Computed values

At the rev-vdW-DF2 level, cyclo[CCH(O)CHCHCHCH2] adsorbed on Rh(211) shows a minimum adsorbate–surface O–Rh distance of 2.06 angstrom, a minimum adsorbate–surface C–Rh distance of 2.02 angstrom, an intramolecular O–C bond length of the adsorbed species of 1.43 angstrom and a longest carbon-carbon bond length in the adsorbate of 1.53 angstrom.